corundum (Al$_{2}$O$_{3}$), $\mathrm{C_{Al}}$–$\mathrm{H_{i}}$, charge +2, C1 symmetry by DFT (r2SCAN) (remark: may depend on the cell's size and k-points) -> H–O bond length at the defect 1.011 Å, d(H···O) from the defect H to the closest acceptor it faces 1.629 Å, mean C–O distance (defect C to 3 O neighbours) 1.289 Å, total spin moment m$_{spin}$ 0 Bohr magnetons
wurtzite ZnO [P6$_{3}$mc, no. 186], $\mathrm{S_{O}}$–$\mathrm{H_{i}}$, charge +1, Cs symmetry by DFT (r2SCAN) (remark: further local modes may be missing) -> H–O bond length at the defect 0.976 Å, total spin moment m$_{spin}$ 0 Bohr magnetons